DFT results

1. Pt$_{2}$ZrVS$_{8}$ (P3m1, #156), pressure: 0.5 GPa: MVS net spin moment 0.09 μB per atom
2. CrAgP$_{2}$S$_{6}$ (P2/c, #13), -2.4% strain applied along the [001] axis: HSE06 (remark: not the ground state) net spin moment 0.30 μB per atom
3. FeI$_{4}$ (I-42m, #121): HSE06+D3(BJ) (remark: doubtful: it relaxed to a cell whose proportions differ from the given one's by over 8%) net spin moment 0.80 μB per atom
4. VCr$_{2}$CdO$_{6}$ (R3, #146), +3% strain applied along the [11-20] axis: r2SCAN net spin moment 0.70 μB per atom
5. Au$_{6}$Co (R-3m, #166): PBEsol net spin moment 0.26 μB per atom
6. CoCrF$_{6}$ (R-3, #148): vdW-DF-cx net spin moment 0.12 μB per atom
7. Mn2AlB2 MAB phase (Cmmm), +1% uniaxial strain along [001]: HISS (remark: doubtful: the run may have ended in a false, metastable or unconverged electronic or spin state) net spin moment 0.38 μB per atom
8. IrCo$_{5}$Ti$_{6}$ (Immm, #71): HSE06 net spin moment 0.45 μB per atom